Simulation summary

formula & space group & case & method & remark & DOS within ~0.2 eV of EF [states/eV per atom] \\
\hline
W2Cr & I4/mmm & (001) surface, 13.7 Å film & HSEsol & - & 0.627 \\
Ag4CuIn & Amm2 & (010) surface, 5.9 Å film & HSE06 hybrid DFT & doubtful & 0.284 \\
CaLa2Te3 & - & (10-10) film, about 12 Å thick ({211} on the underlying cubic axes), with Lu for the outermost La & r2SCAN meta-GGA & - & 0.539 \\
AuCu3-type YbIn₃ & - & (111) face, film 10.5 angstroms in thickness & DFT (PBEsol) & doubtful & 1.319 \\